According to Stillinger-Weber (force field), ordered Hg0.5Zn0.5Te (R3m, No. 160) (+3.6% biaxial strain in the (11-20) plane, other dimensions held) (remark: without LO-TO splitting) has a highest optical phonon frequency at Γ of 249 cm⁻¹.